Relaxed structures from a DFT study of N on Si's site at the perfect 60° dislocation in Si (Fd-3m)

They can include metastable forms and reference structures, such as a clean host or a free molecule. Learned potentials proposed many of the starting structures, and made any amorphous part.

The defect in the dipole's cell (NSi575, charge +1), relaxed in r2SCAN:
576
Lattice="18.2425 -18.9558 -1.0481 21.6862 18.9558 0.6063 0 0 15.3992" pbc="T T T"
Si 23.841 -0.389 -0.178
Si 25.986 0.455 -0.183
Si 17.62 -2.772 -0.06
Si 19.81 -16.201 0.007
Si 22.099 -15.402 0.022
Si 22.265 -5.918 0.049
Si 15.468 -3.614 0.009
Si 22.113 -3.551 -0.034
Si 24.323 -2.726 -0.017
Si 15.473 -15.43 0.069
Si 15.634 -13.078 0.139
Si 22.27 -13.033 0.071
Si 24.545 -12.269 0.112
Si 17.841 -12.248 0.088
Si 17.889 -9.888 0.109
Si 24.593 -9.872 0.108
Si 20.101 -9.082 0.083
Si 20.052 -6.718 0.052
Si 26.845 -6.64 0.119
Si 15.621 -5.975 0.09
Si 29.099 -3.291 0.132
Si 11.298 -3.181 0.145
Si 13.488 -9.206 0.185
Si 26.85 -9.07 0.167
Si 13.474 -6.874 0.151
Si 29.097 -5.75 0.181
Si 31.537 -2.62 0.334
Si 10.893 -0.933 0.333
Si 11.273 -9.967 0.351
Si 32.239 -0.304 0.431
Si 9.126 -6.144 0.488
Si 38.791 -0.428 0.505
Si 34.511 0.391 0.497
Si 6.915 -6.794 0.607
Si 9.143 -3.859 0.591
Si 4.992 -2.751 0.758
Si 34.942 2.719 0.754
Si 32.914 6.651 0.911
Si 5.434 -0.415 0.969
Si 7.709 0.308 1.04
Si 1.141 0.411 0.97
Si 29.08 1.044 1.126
Si 8.397 2.618 1.134
Si 30.724 5.809 1.149
Si 28.599 9.853 1.153
Si 10.841 3.289 1.343
Si 10.84 5.743 1.297
Si 13.086 9.061 1.313
Si 26.395 9.138 1.32
Si 28.899 3.35 1.389
N 30.543 4.057 1.416
Si 17.677 5.911 1.435
Si 24.299 5.94 1.408
Si 13.093 6.634 1.36
Si 19.888 6.708 1.436
Si 26.439 6.822 1.358
Si 19.836 9.072 1.402
Si 15.342 9.862 1.372
Si 22.046 9.877 1.381
Si 22.096 12.237 1.396
Si 15.389 12.258 1.365
Si 17.663 13.018 1.408
Si 24.301 13.068 1.352
Si 24.457 15.419 1.418
Si 15.626 2.724 1.497
Si 22.326 2.751 1.546
Si 17.836 3.545 1.518
Si 24.479 3.59 1.489
Si 17.831 15.386 1.453
Si 20.116 16.185 1.47
Si 13.977 -0.459 1.676
Si 20.544 -0.411 1.728
Si 16.116 0.386 1.665
Si 22.722 0.409 1.736
Si 27.228 -0.214 1.759
Si 18.747 -15.396 1.945
Si 18.758 -3.566 1.881
Si 25.562 -3.463 1.938
Si 14.376 -2.811 1.928
Si 20.943 -2.758 1.868
Si 16.509 -16.239 1.969
Si 18.926 -13.036 2.003
Si 21.167 -12.234 1.998
Si 21.222 -9.864 2.007
Si 16.793 -9.091 2.036
Si 23.461 -9.07 2.023
Si 16.737 -6.741 2.014
Si 23.429 -6.685 1.985
Si 18.922 -5.925 1.967
Si 25.666 -5.858 2.019
Si 12.364 -3.911 2.048
Si 27.808 -2.551 1.989
Si 14.587 -12.244 2.069
Si 14.608 -9.915 2.1
Si 27.973 -9.919 2.11
Si 30.228 -6.614 2.13
Si 12.432 -6.194 2.127
Si 32.516 -5.872 2.235
Si 31.185 0.846 2.19
Si 10.226 -9.17 2.314
Si 32.639 -3.481 2.264
Si 34.988 -2.761 2.336
Si 10.229 -6.868 2.37
Si 35.499 -0.431 2.427
Si 37.767 0.379 2.448
Si 5.867 -5.971 2.557
Si 8.125 -2.953 2.551
Si 31.554 3.166 2.577
Si 33.839 3.681 2.603
Si 5.94 -3.643 2.651
Si 10.847 -0.901 2.779
Si 34.07 5.982 2.786
Si 2.186 -0.399 2.896
Si 4.476 0.403 2.937
Si 8.568 -0.671 2.961
Si 4.947 2.741 2.994
Si 29.698 6.842 3.013
Si 7.295 3.464 3.061
Si 7.417 5.856 3.093
Si 29.69 9.139 3.057
Si 9.707 6.6 3.198
Si 11.961 9.905 3.218
Si 25.306 9.939 3.236
Si 12.15 2.623 3.324
Si 14.286 5.876 3.307
Si 27.537 6.059 3.278
Si 16.521 6.691 3.347
Si 23.19 6.73 3.33
Si 16.481 9.072 3.307
Si 23.136 9.084 3.301
Si 18.72 9.858 3.326
Si 18.773 12.227 3.331
Si 25.344 12.264 3.264
Si 21.014 13.027 3.331
Si 25.58 2.812 3.425
Si 14.399 3.493 3.387
Si 27.672 3.732 3.362
Si 21.008 5.917 3.368
Si 21.19 15.388 3.385
Si 23.433 16.219 3.371
Si 12.691 0.304 3.505
Si 19.002 2.749 3.464
Si 21.186 3.559 3.451
Si 17.225 -0.423 3.632
Si 19.39 0.401 3.624
Si 23.933 -0.383 3.681
Si 26.098 0.506 3.689
Si 22.113 -3.549 3.813
Si 17.637 -2.766 3.796
Si 24.329 -2.73 3.834
Si 19.813 -16.198 3.856
Si 15.394 -15.427 3.865
Si 22.098 -15.397 3.871
Si 22.269 -13.03 3.92
Si 17.833 -12.252 3.935
Si 20.097 -9.084 3.929
Si 20.05 -6.717 3.896
Si 15.64 -5.955 3.944
Si 22.264 -5.917 3.895
Si 15.489 -3.601 3.854
Si 11.222 -3.002 3.858
Si 15.62 -13.078 3.972
Si 24.543 -12.264 3.958
Si 17.883 -9.89 3.954
Si 24.593 -9.87 3.955
Si 26.849 -9.069 4.013
Si 26.842 -6.639 3.966
Si 29.091 -5.747 4.022
Si 29.084 -3.287 3.965
Si 13.539 -9.18 4.06
Si 13.511 -6.87 4.054
Si 31.497 -2.584 4.145
Si 11.332 -9.899 4.207
Si 32.043 -0.223 4.151
Si 9.136 -6.102 4.324
Si 34.386 0.424 4.301
Si 9.137 -3.802 4.414
Si 38.803 -0.434 4.36
Si 6.921 -6.757 4.456
Si 34.819 2.755 4.499
Si 5.017 -2.753 4.625
Si 32.999 6.75 4.747
Si 1.13 0.417 4.814
Si 30.785 3.798 4.75
Si 5.535 -0.427 4.859
Si 30.783 6.096 4.898
Si 7.879 0.287 4.978
Si 8.429 2.625 4.996
Si 28.593 9.892 5.005
Si 26.386 9.176 5.142
Si 10.857 3.297 5.203
Si 10.846 5.748 5.151
Si 13.098 6.636 5.211
Si 26.409 6.868 5.157
Si 13.088 9.062 5.163
Si 15.343 9.862 5.221
Si 22.048 9.877 5.233
Si 22.098 12.238 5.248
Si 15.391 12.257 5.213
Si 24.308 13.065 5.214
Si 15.618 2.725 5.346
Si 28.704 3.01 5.343
Si 24.46 3.597 5.338
Si 17.675 5.907 5.286
Si 24.287 5.948 5.257
Si 19.888 6.705 5.29
Si 19.837 9.071 5.253
Si 17.666 13.015 5.258
Si 17.835 15.382 5.302
Si 24.473 15.419 5.282
Si 20.118 16.182 5.319
Si 22.313 2.757 5.389
Si 17.835 3.54 5.37
Si 13.846 -0.502 5.5
Si 16.014 0.377 5.501
Si 20.556 -0.411 5.559
Si 22.72 0.414 5.551
Si 18.763 -3.569 5.734
Si 20.947 -2.759 5.718
Si 27.243 -0.312 5.679
Si 16.46 -16.229 5.777
Si 18.717 -15.401 5.777
Si 18.917 -13.042 5.849
Si 21.159 -12.242 5.847
Si 23.415 -6.703 5.835
Si 18.931 -5.928 5.819
Si 12.293 -3.736 5.814
Si 25.541 -3.504 5.792
Si 14.38 -2.81 5.766
Si 27.788 -2.631 5.849
Si 14.588 -12.272 5.923
Si 21.212 -9.872 5.855
Si 16.799 -9.093 5.888
Si 23.452 -9.084 5.872
Si 16.747 -6.739 5.864
Si 12.387 -6.061 5.944
Si 25.65 -5.887 5.871
Si 14.627 -9.947 5.959
Si 27.973 -9.913 5.958
Si 30.227 -6.605 5.973
Si 32.512 -5.852 6.067
Si 32.632 -3.45 6.084
Si 10.236 -9.14 6.155
Si 10.221 -6.838 6.213
Si 34.981 -2.747 6.171
Si 35.45 -0.409 6.223
Si 31.358 0.665 6.2
Si 37.738 0.386 6.272
Si 5.882 -5.959 6.419
Si 8.188 -2.954 6.424
Si 29.083 0.899 6.396
Si 5.984 -3.63 6.518
Si 33.983 3.632 6.518
Si 31.805 2.939 6.596
Si 34.067 5.955 6.631
Si 2.167 -0.395 6.726
Si 4.438 0.409 6.75
Si 4.942 2.743 6.838
Si 29.698 6.862 6.848
Si 8.771 -0.729 6.918
Si 7.293 3.478 6.903
Si 7.415 5.866 6.939
Si 29.697 9.159 6.898
Si 9.706 6.606 7.045
Si 27.494 6.184 7.078
Si 11.961 9.911 7.065
Si 25.322 9.916 7.099
Si 25.361 12.252 7.122
Si 12.155 2.593 7.184
Si 14.4 3.483 7.242
Si 27.559 3.903 7.155
Si 14.284 5.869 7.159
Si 21.014 5.915 7.223
Si 16.518 6.685 7.197
Si 23.195 6.733 7.186
Si 16.481 9.065 7.154
Si 23.14 9.086 7.155
Si 18.719 9.854 7.176
Si 18.772 12.222 7.18
Si 21.011 13.024 7.181
Si 21.184 15.384 7.234
Si 23.42 16.224 7.214
Si 19.006 2.749 7.317
Si 25.555 2.797 7.271
Si 21.192 3.556 7.309
Si 17.225 -0.418 7.449
Si 12.755 0.278 7.43
Si 23.822 -0.401 7.52
Si 19.403 0.401 7.457
Si 25.959 0.446 7.509
Si 17.63 -2.76 7.64
Si 19.789 -16.2 7.698
Si 22.086 -15.403 7.718
Si 22.26 -5.925 7.747
Si 15.479 -3.596 7.709
Si 22.106 -3.559 7.665
Si 24.314 -2.738 7.682
Si 15.473 -15.431 7.751
Si 15.632 -13.081 7.831
Si 22.264 -13.035 7.77
Si 24.541 -12.272 7.811
Si 17.838 -12.249 7.786
Si 17.887 -9.89 7.806
Si 24.589 -9.877 7.807
Si 20.099 -9.085 7.781
Si 13.5 -6.831 7.848
Si 20.048 -6.722 7.75
Si 26.84 -6.649 7.817
Si 15.642 -5.949 7.789
Si 29.091 -3.306 7.827
Si 11.3 -3.179 7.846
Si 13.538 -9.149 7.878
Si 26.846 -9.076 7.864
Si 29.093 -5.759 7.877
Si 11.339 -9.878 8.048
Si 31.532 -2.641 8.025
Si 10.894 -0.93 8.036
Si 32.225 -0.336 8.107
Si 9.127 -6.142 8.19
Si 38.788 -0.424 8.197
Si 34.496 0.395 8.198
Si 6.913 -6.783 8.317
Si 9.145 -3.856 8.292
Si 34.946 2.729 8.4
Si 4.995 -2.76 8.467
Si 30.768 3.852 8.53
Si 33.019 6.773 8.581
Si 5.436 -0.421 8.673
Si 7.709 0.305 8.741
Si 1.137 0.411 8.667
Si 30.807 6.131 8.722
Si 29.033 0.916 8.837
Si 8.396 2.617 8.834
Si 28.594 9.869 8.862
Si 28.634 3.164 9.048
Si 10.842 3.289 9.043
Si 10.84 5.744 8.995
Si 13.085 9.061 9.009
Si 26.395 9.143 9.021
Si 15.389 12.259 9.048
Si 17.678 5.912 9.136
Si 24.296 5.938 9.11
Si 13.093 6.634 9.059
Si 19.889 6.708 9.139
Si 26.434 6.826 9.053
Si 19.837 9.072 9.104
Si 15.342 9.863 9.063
Si 22.048 9.877 9.086
Si 22.097 12.236 9.098
Si 17.663 13.02 9.101
Si 24.302 13.071 9.054
Si 17.83 15.388 9.142
Si 24.458 15.42 9.119
Si 15.634 2.726 9.202
Si 17.847 3.547 9.225
Si 24.467 3.587 9.196
Si 20.115 16.188 9.166
Si 22.319 2.75 9.256
Si 13.979 -0.457 9.378
Si 20.544 -0.412 9.431
Si 16.119 0.388 9.367
Si 22.721 0.407 9.44
Si 27.181 -0.298 9.455
Si 18.738 -15.398 9.648
Si 18.758 -3.567 9.581
Si 25.541 -3.5 9.638
Si 14.379 -2.808 9.629
Si 20.943 -2.76 9.569
Si 16.497 -16.245 9.659
Si 18.917 -13.039 9.703
Si 21.16 -12.239 9.698
Si 21.214 -9.871 9.707
Si 16.794 -9.097 9.738
Si 23.453 -9.082 9.723
Si 16.737 -6.743 9.714
Si 23.417 -6.702 9.684
Si 18.922 -5.928 9.668
Si 25.652 -5.886 9.719
Si 27.782 -2.612 9.688
Si 14.576 -12.26 9.765
Si 14.61 -9.923 9.798
Si 27.97 -9.923 9.808
Si 30.226 -6.625 9.826
Si 12.436 -6.19 9.827
Si 12.366 -3.907 9.75
Si 32.52 -5.899 9.925
Si 32.644 -3.52 9.944
Si 31.158 0.693 9.929
Si 10.236 -9.162 10.012
Si 34.986 -2.775 10.03
Si 10.231 -6.862 10.073
Si 35.503 -0.446 10.109
Si 37.766 0.373 10.145
Si 5.874 -5.988 10.279
Si 8.126 -2.955 10.253
Si 33.951 3.622 10.339
Si 5.944 -3.655 10.363
Si 31.762 2.916 10.352
Si 10.847 -0.902 10.482
Si 34.057 5.949 10.471
Si 2.185 -0.398 10.593
Si 4.474 0.402 10.636
Si 8.568 -0.673 10.663
Si 4.939 2.74 10.69
Si 29.717 6.83 10.703
Si 7.29 3.463 10.758
Si 7.415 5.854 10.792
Si 29.699 9.13 10.757
Si 9.705 6.597 10.896
Si 11.96 9.898 10.916
Si 25.308 9.943 10.937
Si 12.15 2.623 11.024
Si 14.285 5.877 11.006
Si 27.551 6.057 10.957
Si 16.52 6.693 11.046
Si 23.192 6.726 11.034
Si 16.479 9.075 11.004
Si 23.139 9.081 11.005
Si 18.719 9.86 11.025
Si 18.771 12.229 11.028
Si 25.344 12.266 10.966
Si 21.012 13.029 11.03
Si 25.578 2.8 11.14
Si 14.399 3.493 11.086
Si 27.662 3.734 11.089
Si 21.01 5.916 11.072
Si 21.188 15.39 11.082
Si 23.431 16.22 11.07
Si 12.691 0.303 11.206
Si 19.016 2.75 11.177
Si 21.206 3.559 11.173
Si 17.227 -0.422 11.334
Si 19.393 0.401 11.328
Si 23.933 -0.389 11.386
Si 26.102 0.489 11.388
Si 22.111 -3.553 11.515
Si 17.638 -2.766 11.498
Si 24.328 -2.738 11.535
Si 19.811 -16.199 11.557
Si 15.451 -15.432 11.605
Si 22.096 -15.396 11.57
Si 22.266 -13.03 11.619
Si 17.83 -12.254 11.639
Si 20.096 -9.086 11.632
Si 20.048 -6.72 11.598
Si 15.641 -5.957 11.645
Si 22.262 -5.921 11.597
Si 15.49 -3.601 11.555
Si 11.221 -3.005 11.561
Si 15.612 -13.077 11.677
Si 24.541 -12.268 11.658
Si 17.881 -9.892 11.658
Si 24.589 -9.875 11.655
Si 26.845 -9.079 11.714
Si 26.835 -6.654 11.666
Si 29.085 -5.772 11.723
Si 29.071 -3.326 11.665
Si 13.544 -9.182 11.758
Si 13.513 -6.872 11.754
Si 31.497 -2.698 11.846
Si 32.067 -0.387 11.822
Si 11.338 -9.899 11.905
Si 9.136 -6.106 12.028
Si 34.395 0.367 11.999
Si 9.136 -3.806 12.117
Si 38.806 -0.435 12.056
Si 6.935 -6.801 12.175
Si 34.891 2.696 12.22
Si 5.016 -2.752 12.326
Si 30.799 3.81 12.338
Si 33.019 6.749 12.433
Si 1.131 0.416 12.513
Si 5.533 -0.425 12.559
Si 30.813 6.093 12.59
Si 7.877 0.287 12.678
Si 8.427 2.625 12.693
Si 28.621 9.832 12.738
Si 26.416 6.873 12.833
Si 26.393 9.177 12.838
Si 10.855 3.297 12.901
Si 10.845 5.748 12.85
Si 13.096 6.636 12.911
Si 13.086 9.061 12.863
Si 15.342 9.859 12.923
Si 22.047 9.878 12.933
Si 22.096 12.239 12.947
Si 15.391 12.252 12.915
Si 24.306 13.065 12.915
Si 15.615 2.723 13.046
Si 28.76 3.007 13.045
Si 17.673 5.909 12.986
Si 24.301 5.942 12.955
Si 19.887 6.706 12.99
Si 19.835 9.072 12.953
Si 17.665 13.012 12.957
Si 17.835 15.377 13
Si 24.472 15.419 12.982
Si 20.117 16.181 13.018
Si 22.355 2.76 13.115
Si 17.832 3.54 13.071
Si 24.519 3.593 13.08
Si 13.844 -0.506 13.2
Si 16.011 0.374 13.201
Si 20.56 -0.41 13.262
Si 22.728 0.413 13.257
Si 18.764 -3.57 13.435
Si 20.948 -2.758 13.42
Si 27.262 -0.31 13.38
Si 16.492 -16.237 13.512
Si 18.739 -15.4 13.491
Si 21.162 -12.24 13.548
Si 23.418 -6.701 13.536
Si 18.929 -5.929 13.521
Si 12.291 -3.748 13.515
Si 25.546 -3.5 13.492
Si 14.376 -2.817 13.467
Si 27.797 -2.631 13.549
Si 18.921 -13.041 13.552
Si 14.585 -12.271 13.634
Si 21.215 -9.87 13.557
Si 16.795 -9.096 13.593
Si 23.455 -9.082 13.573
Si 16.744 -6.742 13.567
Si 12.383 -6.075 13.645
Si 25.654 -5.885 13.572
Si 14.619 -9.949 13.666
Si 27.972 -9.915 13.66
Si 30.227 -6.611 13.679
Si 32.516 -5.871 13.782
Si 32.638 -3.477 13.806
Si 31.37 0.531 13.846
Si 32.098 2.716 13.796
Si 10.233 -9.16 13.856
Si 10.217 -6.854 13.916
Si 34.986 -2.762 13.876
Si 35.467 -0.427 13.929
Si 37.751 0.38 13.975
Si 5.884 -5.965 14.115
Si 8.187 -2.953 14.123
Si 29.112 0.909 14.097
Si 5.984 -3.634 14.215
Si 34.075 3.666 14.26
Si 34.05 5.981 14.345
Si 2.166 -0.395 14.426
Si 4.436 0.414 14.448
Si 4.944 2.746 14.536
Si 8.769 -0.728 14.618
Si 7.294 3.479 14.601
Si 7.415 5.866 14.638
Si 29.742 6.71 14.615
Si 29.731 9.047 14.636
Si 9.706 6.605 14.746
Si 27.488 6.207 14.76
Si 11.961 9.907 14.768
Si 25.324 9.912 14.797
Si 25.361 12.248 14.82
Si 12.152 2.592 14.882
Si 14.395 3.483 14.94
Si 27.701 3.948 14.895
Si 14.282 5.869 14.859
Si 21.016 5.914 14.92
Si 16.516 6.686 14.897
Si 23.2 6.731 14.881
Si 16.478 9.067 14.857
Si 23.141 9.085 14.851
Si 18.717 9.856 14.876
Si 18.769 12.223 14.882
Si 21.008 13.025 14.88
Si 21.182 15.385 14.933
Si 23.417 16.224 14.914
Si 19.003 2.745 15.015
Si 25.674 2.813 15.017
Si 21.191 3.553 15.008
Si 17.219 -0.426 15.148
Si 12.753 0.277 15.128
Si 19.398 0.395 15.156
